Simulation summary

With DFT (r2SCAN), we obtain for a Ga atom (bonded to 4 O; 4.00 Å from the defect) at interstitial H (charge -1; as H on metal; nearest metals Zn at 1.6 Å, In at 2.0 Å, Zn at 3.2 Å, Zn at 3.3 Å and In at 3.7 Å) in low-density amorphous structure of InGaZnO$_4$ at 5.53 grams per cubic centimetre (remark: such values missed their lab check; a learned potential made the glass; usually not the lowest form at this charge) a ⁷¹Ga quadrupole coupling constant (C_Q) of -16.5 MHz and an asymmetry η$_Q$ of the quadrupole coupling tensor of 0.85.